Task: estimate the LAK result for F_O in the a-HfO2/a-SiO2 stack between TiN(001) contacts with 1.7 excess O per nm² (5.4 Å from the electrode's outer plane at interface 1 (with the amorphous HfO2), in the amorphous HfO2, at a site bonded to 4 Hf, 8.6×10¹³ per cm²) (remark: one site in one model; includes another atom's leaving its site).
Answer: charge state at the electrode Fermi level 1 e, number of electrons the electrode gains from the defect, from Bader analysis 0.55 and Bader charge on F -0.82 e